DFT results

| compound | system | theory | remark | (E$_{final}$ − E$_{initial}$)/A [meV Å⁻²] |
|---|---|---|---|---|
| WS$_{2}$ monolayer supported on a polar α-In$_{2}$Se$_{3}$-like Al$_{2}$Se$_{3}$ monolayer | 2×2 on √3×√3 cells, rotated by 30°, the polar layer strained to fit, as the polar layer's dipole switches from away from WS2 to toward it | optB86b-vdW | not checked against measurements; sensitive to the choice of valence shells | 0.29 |